Calculated properties

Calculations on SnNaI3 (Imm2, No. 44) with r²SCAN+rVV10 yield an E_compound − E_competing phases of 26 meV atom⁻¹.
With r²SCAN, we obtain for Bi2YLu (R-3m, No. 166) an E_compound − E_competing phases of 1 meV atom⁻¹ and a density of states at the Fermi energy of 0.11 per eV per atom.
With r²SCAN, we obtain for AuSbTe (C2/c) an E_compound − E_competing phases of -42 meV atom⁻¹.
With r²SCAN+rVV10, we obtain for PtOsLaSi2 (I-4m2, No. 119) an E_compound − E_competing phases of 23 meV atom⁻¹ and a density of states at the Fermi energy of 0.32 per eV per atom.
With r²SCAN+rVV10, we obtain for TlNaCl3 (R3, No. 146) an E_compound − E_competing phases of 21 meV atom⁻¹.
Calculations on RhRuZr2 (Fm-3m, No. 225) with r²SCAN yield an E_compound − E_competing phases of 55 meV atom⁻¹ and a density of states at the Fermi energy of 0.79 per eV per atom.
With r²SCAN+rVV10, we obtain for Rb2SiTe3 (P-1, No. 2) an E_compound − E_competing phases of 8 meV atom⁻¹.
With r²SCAN+rVV10, we obtain for Sr4Ge4SeS7 (P21, No. 4) an E_compound − E_competing phases of 31 meV atom⁻¹.